Calculated properties

| Crystal | Symmetry | System | Functional | Result |
|---|---|---|---|---|
| Ti<sub>2</sub>Cu<sub>2</sub>Si<sub>2</sub>AsP | P4mm | - | HSE06 | density of electronic states g(E) within roughly 0.2 eV on either side of the Fermi level 0.205 states/eV per atom; polycrystalline shear modulus in the Voigt-Reuss-Hill approximation 88.97 GPa; E<sub>VRH</sub> 220.5 GPa; elastic modulus C<sub>11</sub> 276.7 GPa; elastic modulus C<sub>12</sub> 103.0 GPa; elastic modulus C<sub>13</sub> 82.64 GPa |
| V<sub>5</sub>Pt | Cmmm | - | LDA | density of electronic states g(E) within roughly 0.2 eV on either side of the Fermi level 0.882 states/eV per atom |
| TaZr<sub>2</sub>S<sub>6</sub> | P-3m1 | lattice parameters set to TaZr<sub>2</sub>Se<sub>6</sub> values | HISS+SOC | density of electronic states g(E) within roughly 0.2 eV on either side of the Fermi level 0.237 states/eV per atom |
| Ba<sub>2</sub>AlAu | Amm2 | - | r2SCAN | density of electronic states g(E) within roughly 0.2 eV on either side of the Fermi level 0.688 states/eV per atom; Fermi-surface average of v<sub>F</sub> 3.356 10⁵ m/s; Drude plasma energy ħω_p averaged over directions 2.685 eV; direction-averaged resistivity scaling figure of merit (ρ<sub>0λ</sub>) 26.33 10⁻¹⁶ Ω m² |